Crystal	Symmetry	Method	Remark	Result
NbC/(AlN)_11/GaN structure at ε = −0.5% with In in atomic plane 4 of the channel	-	PBE	planes in order from the GaN	sheet carrier density ns 19.4 10¹²/cm²; mean energy barrier height 2.02 eV; smallest buckling amplitude among the nitride planes 0.58 Å; 2DEG depth 7.99 Å; energy difference between subbands 1.03 eV
B2 HfPt	Pm-3m, #221	r2SCAN	-	density 17.03 g/cm³; formation energy with respect to competing phases 212 meV/atom; E_coh 7.03 eV/atom; N(EF) 0.71 per eV per atom